Calculated properties

Ni2GeSi (Pmn21), (010) surface, 16.0 Å film by GGA-PBE → mean nearest-neighbor separation 2.327 Å, film thickness measured between the outermost atomic centers 15.24 Å, closest atom–atom distance 2.265 Å
Ta2Nb3CN4 (I4/mmm), (110) surface, 8.8 Å film by GGA-PBEsol → mean nearest-neighbor separation 2.146 Å, film thickness measured between the outermost atomic centers 6.957 Å, closest atom–atom distance 2.076 Å
Mo (Im-3m), (110) surface, 11.2 Å film by GGA-PBE → mean nearest-neighbor separation 2.661 Å, film thickness measured between the outermost atomic centers 8.736 Å, closest atom–atom distance 2.643 Å
WAlGaO6(100) surface (#113), 4.6-Å-thick slab by GGA-PBE → mean nearest-neighbor separation 1.810 Å, film thickness measured between the outermost atomic centers 4.567 Å, closest atom–atom distance 1.772 Å
WTiGe2Si2(110) surface (#22), 4.1-Å-thick slab by GGA-PBEsol → mean nearest-neighbor separation 2.469 Å, film thickness measured between the outermost atomic centers 3.356 Å, closest atom–atom distance 2.428 Å
WNbSi4(100) surface (#12), 4.0-Å-thick slab by GGA-PBEsol → mean nearest-neighbor separation 2.512 Å, film thickness measured between the outermost atomic centers 2.470 Å, closest atom–atom distance 2.470 Å
Mn2CsP2(101) surface (#139), 11.1-Å-thick slab by GGA-PBE → mean nearest-neighbor separation 2.510 Å, film thickness measured between the outermost atomic centers 9.874 Å, closest atom–atom distance 2.214 Å
VCoSi (F-43m), (110) surface, 9.6 Å film by GGA-PBE → mean nearest-neighbor separation 2.285 Å, film thickness measured between the outermost atomic centers 7.573 Å, closest atom–atom distance 2.250 Å
ScAlN2 (P4/mmm), (110) surface, 12.8 Å film by LDA → mean nearest-neighbor separation 2.071 Å, film thickness measured between the outermost atomic centers 10.76 Å, closest atom–atom distance 1.965 Å
ordered CdS0.5Se0.5(110) surface (#123), 11.1-Å-thick slab by GGA-PBEsol → mean nearest-neighbor separation 2.687 Å, film thickness measured between the outermost atomic centers 8.752 Å, closest atom–atom distance 2.594 Å
WC-type NbN(11-20) surface, 8.9-Å-thick slab by GGA-PBE → mean nearest-neighbor separation 2.159 Å, film thickness measured between the outermost atomic centers 7.211 Å, closest atom–atom distance 2.056 Å
ordered GaAs0.5Sb0.5(11-20) surface (#156), 10.6-Å-thick slab by r²SCAN → mean nearest-neighbor separation 2.486 Å, film thickness measured between the outermost atomic centers 9.099 Å, closest atom–atom distance 2.399 Å
AlIn3Sc2N6, (010)-oriented slab, ~10 Å thick, indexed on the ordered crystal's axes, outermost N replaced by P by GGA-PBEsol → mean nearest-neighbor separation 2.138 Å, vertical distance between the top and bottom atoms 10.39 Å, nearest-neighbor distance between a substituted site and the rest of the film 2.533 Å
FeB-type TiSi (Pnma), (100) surface, 13.1 Å film by GGA-PBE → mean nearest-neighbor separation 2.468 Å, film thickness measured between the outermost atomic centers 11.42 Å, closest atom–atom distance 2.380 Å
WP2(010) surface (#36), 16.7-Å-thick slab by GGA-PBEsol → mean nearest-neighbor separation 2.275 Å, film thickness measured between the outermost atomic centers 15.74 Å, closest atom–atom distance 2.150 Å
ReSTe (F-43m), (001) surface, 5.0 Å film by GGA-PBEsol → mean nearest-neighbor separation 2.445 Å, film thickness measured between the outermost atomic centers 3.314 Å, closest atom–atom distance 2.297 Å
AgReO4 (I41/a), (001) surface, 14.5 Å film by GGA-PBE → mean nearest-neighbor separation 1.876 Å, film thickness measured between the outermost atomic centers 13.69 Å, closest atom–atom distance 1.731 Å
Hf2ZrTiO8 (Cmm2), (010) surface, 3.4 Å film by GGA-PBE → mean nearest-neighbor separation 1.992 Å, film thickness measured between the outermost atomic centers 2.527 Å, closest atom–atom distance 1.887 Å
ordered W0.5Mo0.5C(11-20) surface (#187), 7.2-Å-thick slab by r²SCAN → mean nearest-neighbor separation 2.117 Å, film thickness measured between the outermost atomic centers 5.639 Å, closest atom–atom distance 2.034 Å
InAlAsSb (R3m), (11-20) surface, 4.3 Å film by GGA-PBEsol → mean nearest-neighbor separation 2.518 Å, film thickness measured between the outermost atomic centers 2.837 Å, closest atom–atom distance 2.435 Å
δ-WN (P-6m2), (11-20) surface, 7.1 Å film by r²SCAN → mean nearest-neighbor separation 2.135 Å, film thickness measured between the outermost atomic centers 5.586 Å, closest atom–atom distance 2.100 Å
Pb4Pt(100) surface (#125), 13.4-Å-thick slab by GGA-PBEsol → mean nearest-neighbor separation 2.794 Å, film thickness measured between the outermost atomic centers 12.28 Å, closest atom–atom distance 2.714 Å
ordered InP0.5Sb0.5(11-20) surface (#160), 8.9-Å-thick slab by GGA-PBE → mean nearest-neighbor separation 2.640 Å, film thickness measured between the outermost atomic centers 7.782 Å, closest atom–atom distance 2.556 Å
AlGaIn2As4(010) surface (#8), 4.2-Å-thick slab by GGA-PBE → mean nearest-neighbor separation 2.485 Å, film thickness measured between the outermost atomic centers 2.881 Å, closest atom–atom distance 2.425 Å